Q: What does OrbMol (a learned potential, on PBE0 structures) give for the insertion of SiHF into H3Si-F?
A: The complex binding energy is 23.83 kJ mol⁻¹, the energy of the insertion transition state relative to the free reactants is 20.44 kJ mol⁻¹ and the energy change of the reaction is -192.91 kJ mol⁻¹.

Q: What does PET-MAD (a learned potential) give for S hopping along Si¹⁺-O-Si³⁺ at a Si(110)/SiO2 interface, model C (across 27: Si-O-Si 143°) at -0.1% strain?
A: The site energy difference (final site minus initial site) is 0.353 eV and the energy barrier for the hop is 1.03 eV.

Q: What does r2SCAN meta-GGA give for a Σ5(210) grain boundary in Cu with O at interstitial site 1 (2-fold supercell)?
A: The energy of segregation per defect is -1.17 eV, the boundary energy γ is 0.351 J/m2, the volume expansion per unit boundary area is 0.550 Å and the grain boundary specific resistivity is 0.6137 fΩ m².

Q: What does r2SCAN meta-GGA give for the Mo Σ3(112) grain boundary with S substituted at the loose site?
A: The energy of segregation per defect is -1.24 eV, the boundary energy γ is -0.95 J/m2, the volume expansion per unit boundary area is 0.987 Å and the grain boundary specific resistivity is 1.128 fΩ m².

Q: What does PET-MAD (a learned potential) give for a Σ5(210) grain boundary in Cu with C in hole 1, in a 3-fold cell?
A: The energy of segregation per defect is -0.723 eV and the volume expansion per unit boundary area is 0.385 Å.

Task: estimate the the mean of r2SCAN and BEEF-vdW result for oxygen on Ir(111) at +3.5% strain.
Answer: E_ads(O) at 1/4 ML -1.93 eV, differential E_ad of O (θ from 1/4 to 1/2 ML) -1.43 eV, ΔE_ads(O, 1/2 → 1 ML) -0.858 eV, change in work function at a coverage of 1/4 monolayer 0.03 eV and energy to exchange the top two layers with adsorbed oxygen 0.00 eV per atom

Q: What does OrbMol (a learned potential, on PBE0 structures) give for the elimination of CF2 from F2(H3SiO)Si-CF3?
A: The activation energy is 1.215 eV and the reaction energy is 0.512 eV.

Q: What does MP2 (Psi4) give for the combined attack of HF and CH3OH on H3Si–OSiH3?
A: The activation energy is 0.096 eV and the reaction energy is -0.134 eV.

Task: estimate the a tunnelling model on r2SCAN (VASP, relaxed) result for the Ga_Si defect coordinated to 1 Ge and 3 Si at site 1 in plane 1 of Si0.5Ge0.5/a-Ti0.33(Si,Ge)0.67 junction sample 3.
Answer: log10(contact resistivity in ohm-cm²) -9.20

Task: estimate the r2SCAN (our DFT code, on a learned potential's structure) result for the Σ13(510) W grain boundary co-doped with P in interstitial position 1 and Si on the open W site.
Answer: grain boundary specific resistivity 1.565 fΩ m²

Q: What does r2SCAN (CP2K, on a learned potential's structure) give for a (10-13) ruthenium grain boundary doped with S interstitially in void 2 and substitutionally on the loosely packed Ru site?
A: The grain boundary specific resistivity is 0.8142 fΩ m².

Task: estimate the CCSD(T) at the basis limit result for the HF2Si-OSiF3 molecule.
Answer: silicon–oxygen bond dissociation energy (BDE) 6.590 eV, ΔE for the reaction with one F atom -0.569 eV and ΔE for the reaction with a CF radical -1.014 eV

Task: estimate the r2SCAN (VASP, relaxed) result for As for Si in plane 2 (site 2, with 2 Ge and 2 Si as neighbours) at a contact of amorphous Ti0.50(Si,Ge)0.50 on Si0.5Ge0.5, sample 12.
Answer: segregation energy E_seg from the bulk -0.674 eV, ΔΦ_Bn -0.594 eV and extra volume due to the impurity atom 3.70 Å3

Q: What does PET-MAD (a learned potential) give for Ge hopping along Ge(for Si¹⁺)-O-Si³⁺ at a Si(110)/SiO2 interface, model G (across 28: Si-O-Si 150°) at -9.0% strain?
A: The formation energy with respect to the atom in crystalline silicon is 3.59 eV and the site energy difference (final site minus initial site) is 1.80 eV.

Q: What does PET-MAD (a learned potential) give for a Σ = 17 (410) boundary in copper?
A: The boundary energy γ is 0.957 J/m2 and the volume expansion per unit boundary area is 0.257 Å.

Task: estimate the PET-MAD (a learned potential, unrelaxed) result for Ga substituting for Si in plane 5 (site 3, 4 Si neighbors) at the a-Ti0.50Si0.50/Si interface, sample 8.
Answer: segregation energy E_seg from the bulk 0.0487 eV

Q: What does PET-MAD (a learned potential) give for As hopping along O-Si⁴⁺-O at a Si(111)/SiO2 interface, model D (around 9: Si-O-Si 131° and 155°)?
A: The formation energy with respect to the atom in crystalline silicon is 3.86 eV and the site energy difference (final site minus initial site) is 0.795 eV.

Task: estimate the PET-MAD (a learned potential) result for an Ir Σ3(112) grain boundary with P at interstitial site 1 (2-fold supercell).
Answer: energy of segregation per defect -0.963 eV, boundary energy γ 0.418 J/m2 and volume expansion per unit boundary area 0.479 Å

Task: estimate the PET-MAD (a learned potential, unrelaxed) result for In for Si in plane 2 (site 1, with 4 Si as neighbours) at a contact of amorphous Ti0.33Si0.67 on Si, sample 4.
Answer: segregation energy E_seg from the bulk 0.218 eV

Task: estimate the r2SCAN (VASP, relaxed, spin orbit: False) result for the Sb_Si defect coordinated to 3 Ge and 1 Si at site 1 in plane 2 of Si0.5Ge0.5/a-Ti0.50(Si,Ge)0.50 junction sample 11.
Answer: segregation energy E_seg from the bulk -0.772 eV, ΔΦ_Bn -0.710 eV and extra volume due to the impurity atom 7.18 Å3

Q: What does r2SCAN (our DFT code, on a learned potential's structure) give for variant 2 of the Ru (10-15) GB?
A: The grain boundary specific resistivity is 0.6303 fΩ m².

Q: What does r2SCAN (VASP, relaxed, spin orbit: False) give for Sn for Si in the film (site 3, with 6 Zr and 3 Si as neighbours) at a contact of amorphous Zr0.50Si0.50 on Si, sample 2?
A: The segregation energy E_seg from the bulk is -0.205 eV, the ΔΦ_Bn is 0.00405 eV and the extra volume due to the impurity atom is 8.90 Å3.

Q: What does PET-MAD (a learned potential) give for the Ru (10-13) GB with B_i (site 1) + B_i (site 2) + B_i (site 3)?
A: The energy of segregation per defect is -0.744 eV and the volume expansion per unit boundary area is 0.741 Å.

Q: What does r2SCAN (VASP, four layers) give for oxygen chemisorbed on a one-atom-thick cobalt overlayer on the (0001) face of rhenium at -3 percent strain (remark: may be unconverged)?
A: The change in work function at a coverage of 1/4 monolayer is 0.65 eV.